compound	space group	case	theory	remark	result
rhombohedral HfZr2Nb2N5	No. 160	biaxial ε_∥ = +1.6%, (0001) plane	GGA-PBE	-	electronic DOS in a window of about ±0.2 eV centered on the Fermi energy 0.368 states/eV per atom; mean biaxial stress (tension positive) 6.072 GPa
orthorhombic ZrTaTi2Si4	No. 65	-	DFT-LDA	-	electronic DOS in a window of about ±0.2 eV centered on the Fermi energy 0.578 states/eV per atom
orthorhombic CoCu	No. 25	biaxially strained by +1.5% in the (001) plane, cell otherwise fixed	GGA-PBEsol	-	electronic DOS in a window of about ±0.2 eV centered on the Fermi energy 1.111 states/eV per atom; DOS spin polarization near E_F -68.98 %; max. atomic spin moment m_s 1.642 μB; mean biaxial stress (tension positive) 6.294 GPa
orthorhombic WAl	No. 65	-	rev-vdW-DF2	-	electronic DOS in a window of about ±0.2 eV centered on the Fermi energy 0.455 states/eV per atom
trigonal Ru2PtNi	No. 156	biaxial ε_∥ = -1.5%, (0001) plane	GGA-PBEsol	doubtful: the average over energy may be far from the value at the Fermi level itself, and can even change the other way	electronic DOS in a window of about ±0.2 eV centered on the Fermi energy 1.320 states/eV per atom
trigonal ZrTe2	No. 164	biaxially strained by +1% in the (0001) plane, cell otherwise fixed	TPSS	-	electronic DOS in a window of about ±0.2 eV centered on the Fermi energy 0.311 states/eV per atom; ⟨v_F⟩ 5.187 10⁵ m/s
tetragonal CaPd2Ge2	No. 139	in the CaCo2Ge2 lattice	DFT-LDA	-	electronic DOS in a window of about ±0.2 eV centered on the Fermi energy 0.535 states/eV per atom
hexagonal TiMoTe4	No. 187	biaxial ε_∥ = -1.5%, (0001) plane	rev-vdW-DF2	-	electronic DOS in a window of about ±0.2 eV centered on the Fermi energy 0.358 states/eV per atom; elastic strain energy 4.018 meV/atom; mean biaxial stress (tension positive) -1.529 GPa
monoclinic Bi4P3Cl3	No. 12	biaxial ε_∥ = -0.75%, (001) plane	DFT-LDA	-	electronic DOS in a window of about ±0.2 eV centered on the Fermi energy 0.311 states/eV per atom
tetragonal CoNiSi2	No. 99	in the PtNiSi2 lattice	GGA-PBE	-	electronic DOS in a window of about ±0.2 eV centered on the Fermi energy 0.547 states/eV per atom; ⟨v_F⟩ 3.071 10⁵ m/s
tetragonal Zr2N	No. 136	biaxially strained by -4.5% in the (001) plane, cell otherwise fixed	GGA-PBEsol	-	electronic DOS in a window of about ±0.2 eV centered on the Fermi energy 0.545 states/eV per atom; elastic strain energy 100.1 meV/atom; mean biaxial stress (tension positive) -24.72 GPa
rhombohedral CuGaO2	No. 160	uniaxial strain ε = +0.75% along [11-20]	r²SCAN	-	electronic DOS in a window of about ±0.2 eV centered on the Fermi energy 0.334 states/eV per atom
orthorhombic MnCoFe6	No. 25	-	r²SCAN	-	electronic DOS in a window of about ±0.2 eV centered on the Fermi energy 1.144 states/eV per atom
trigonal GaBNP	No. 156	-	DFT-LDA	-	electronic DOS in a window of about ±0.2 eV centered on the Fermi energy 0.228 states/eV per atom
orthorhombic HfTaSi4	No. 22	[100], [010] shear strain component = +3.6%	GGA-PBE	-	electronic DOS in a window of about ±0.2 eV centered on the Fermi energy 0.230 states/eV per atom; elastic strain energy 6.795 meV/atom; shear stress 3.930 GPa
orthorhombic BSi2N	No. 25	-	LAK	-	electronic DOS in a window of about ±0.2 eV centered on the Fermi energy 0.151 states/eV per atom; ⟨v_F⟩ 9.019 10⁵ m/s
Ge2SbGaTe5	P3m1	+3% biaxial strain in the (0001) plane, other dimensions held	rev-vdW-DF2	doubtful	electronic DOS in a window of about ±0.2 eV centered on the Fermi energy 0.264 states/eV per atom
hexagonal close-packed La	-	-	GGA-PBE	doubtful	electronic DOS in a window of about ±0.2 eV centered on the Fermi energy 1.938 states/eV per atom; ⟨v_F⟩ 2.897 10⁵ m/s
cubic TiTaNi4	No. 216	-	GGA-PBE	-	electronic DOS in a window of about ±0.2 eV centered on the Fermi energy 1.344 states/eV per atom; DOS spin polarization near E_F 19.34 %; max. atomic spin moment m_s 0.284 μB
hexagonal ZnGeN2	No. 187	-	DFT-LDA	-	electronic DOS in a window of about ±0.2 eV centered on the Fermi energy 0.356 states/eV per atom; c11 40.15 GPa; c12 550.7 GPa; c13 -2.95 GPa; c33 105.8 GPa; c44 2.25 GPa
hexagonal NbMoCo6	No. 187	-	r²SCAN	doubtful	electronic DOS in a window of about ±0.2 eV centered on the Fermi energy 0.674 states/eV per atom; DOS spin polarization near E_F -19.67 %; max. atomic spin moment m_s 0.967 μB
orthorhombic AuCuSn2	No. 51	-	AM05	-	electronic DOS in a window of about ±0.2 eV centered on the Fermi energy 0.350 states/eV per atom
monoclinic Li4NiPdAs4	No. 12	biaxial ε_∥ = +1%, (001) plane	rSCAN	-	electronic DOS in a window of about ±0.2 eV centered on the Fermi energy 0.176 states/eV per atom
monoclinic Nb3NiSi4	No. 6	-	GGA-PBEsol	-	electronic DOS in a window of about ±0.2 eV centered on the Fermi energy 0.495 states/eV per atom
tetragonal BiCoS3	No. 99	-	DFT-LDA	-	electronic DOS in a window of about ±0.2 eV centered on the Fermi energy 0.769 states/eV per atom
tetragonal Ti2ZrCN2	No. 139	biaxial ε_∥ = -4.5%, (110) plane	DFT-LDA	-	electronic DOS in a window of about ±0.2 eV centered on the Fermi energy 0.352 states/eV per atom
tetragonal TlAl2CSb	No. 99	-	rev-vdW-DF2	-	electronic DOS in a window of about ±0.2 eV centered on the Fermi energy 0.421 states/eV per atom
rhombohedral Co3PtSi4	No. 146	[0001], [1-100] shear strain component = +3.6%	GGA-PBEsol	-	electronic DOS in a window of about ±0.2 eV centered on the Fermi energy 0.433 states/eV per atom; elastic strain energy 3.901 meV/atom; shear stress 2.980 GPa
monoclinic VSnS4	No. 10	-	r²SCAN	-	electronic DOS in a window of about ±0.2 eV centered on the Fermi energy 0.457 states/eV per atom; DOS spin polarization near E_F 73.90 %; max. atomic spin moment m_s 1.203 μB
RhCo	R-3m	+1.5% biaxial strain in the (0001) plane	GGA-PBE	-	electronic DOS in a window of about ±0.2 eV centered on the Fermi energy 1.512 states/eV per atom; ⟨v_F⟩ 3.403 10⁵ m/s; DOS spin polarization near E_F -33.89 %; max. atomic spin moment m_s 1.903 μB; elastic strain energy 7.797 meV/atom; mean biaxial stress (tension positive) 6.383 GPa
orthorhombic HfZr2N3	No. 71	-	DFT-LDA	-	electronic DOS in a window of about ±0.2 eV centered on the Fermi energy 0.317 states/eV per atom
tetragonal Ni4CuIn5	No. 83	-	WC	-	electronic DOS in a window of about ±0.2 eV centered on the Fermi energy 0.372 states/eV per atom